Computed values

InSbSeTe2, sheet, -0.5% in-plane biaxial strain by LDA (remark: doubtful) -> electron affinity 5.1 eV
GeMgO4Sn2, sheet, -0.8% uniaxial strain along the shortest lattice vector by HSE06@PBE (remark: doubtful) -> electron affinity 1.9 eV
W2MoS6, sheet, +0.5% biaxial strain in its plane by rVV10 -> electron affinity 4.1 eV
BrClN2Ti2, sheet, same cell size and shape as Zr2N2ClBr by HSE06 (remark: doubtful) -> electron affinity 5.6 eV
Cl6MnTi, sheet, +2.4% in-plane biaxial strain by HSEsol -> electron affinity 5.4 eV
SnS (tin monosulfide), sheet, same cell size and shape as PbS by r2SCAN -> electron affinity 3.2 eV
WMoSe4, sheet, +2% biaxial strain in its plane by r2SCAN -> electron affinity 4.2 eV
Ga4S3Se, sheet, ΔL/L_0 = +1.6% along the in-plane direction orthogonal to a shortest lattice vector, other dimensions clamped by LDA (remark: doubtful) -> electron affinity 4.2 eV
Br6PbTi, sheet, uniaxial Δa/a_0 = +3.2% at fixed transverse dimensions, with a the shortest lattice vector by HSE06 -> electron affinity 4.8 eV
TiTe2 (titanium ditelluride), sheet by HSEsol -> electron affinity 5.0 eV
GeS (germanium monosulfide), sheet by HSE06@PBE -> electron affinity 3.0 eV
B2NP, sheet, -1.6% uniaxial strain along the shortest lattice vector by LAK -> electron affinity 2.9 eV